DFT results

With r2SCAN, we obtain for Oᵢ in trigonal Al₃Cu₂ (space group P3̄m1) (with one copper atom dislodged from its original site) (remark: another form has nearly the same energy) a displacement of the O atom from the nearest ideal Cu lattice site of 1.49 Å.